1. Hg3Se2S [C2], (110) surface: r2SCAN+rVV10 surface formation energy 0.32 J m⁻²
2. cristobalite-type PON(1 0 1) surface [#24]: r²SCAN (remark: may be polar) surface formation energy 2.02 J m⁻²
3. ruthenium sulfide RuS2 [#61], (1 0 2)-oriented surface: r²SCAN surface formation energy 1.42 J m⁻²
4. niobium vanadium oxide NbV2O7 [#205], (1 0 0)-oriented surface: r²SCAN surface formation energy 0.56 J m⁻²
5. Ga9As8N(1 0 0) surface [#1]: r2SCAN+rVV10 surface formation energy 0.94 J m⁻²
6. Sn5PoTe4(10-14) surface [#160]: r2SCAN+rVV10 surface formation energy 0.41 J m⁻²
7. inverse perovskite Sr3GeO(1 2 1) surface [#62]: r2SCAN+rVV10 surface formation energy 0.80 J m⁻²
8. AlB2-type LuB2(10-11) surface: r²SCAN surface formation energy 2.19 J m⁻²
9. Rb4Pd2PoSe2S(1 0 0) surface [#51]: r2SCAN+rVV10 surface formation energy 0.44 J m⁻²
10. hafnium oxide Hf2O [#58], (1 2 0)-oriented surface: r²SCAN surface formation energy 1.93 J m⁻²
11. strontium zinc antimonide SrZn2Sb2 [#164], (0001)-oriented surface: r²SCAN surface formation energy 0.32 J m⁻²
12. beryllium tungsten nitride BeWN2 [#186], (10-13)-oriented surface: r²SCAN (remark: may be polar) surface formation energy 2.94 J m⁻²